Simulation summary

At the SevenNet-l3i5+D3(BJ) (machine-learned potential) level, In<sub>2</sub>Ga<sub>2</sub>Se<sub>3</sub>Te (P3m1) (+1.2% shear deformation between [11-20] and [0001]) shows an energy relative to the unstrained structure of 0.074 meV/atom and a τ<sub>shear</sub> of 0.070 GPa.